Simulation summary

| Crystal | Space group | Theory | Result |
|---|---|---|---|
| hexagonal Be₃Ru₂Fe | #194 | DFT (r2SCAN) | modulus of elasticity in shear 98 GPa; tensile modulus 254 GPa |
| cubic MoFeRa₂O₆ | #225 | DFT (r2SCAN) | largest atom-resolved magnetic moment 3.73 μB; magnetic polarization J 0.34 T; absolute DOS spin polarization at E_F 100 % |
| monoclinic Mg₂SrBr₆ | #12 | HSE06+D3 | atomic volume 28.6 Å^3/atom |
| KAsF6 | F-43m | PBE0 | magnetization M 0.00 μB per atom |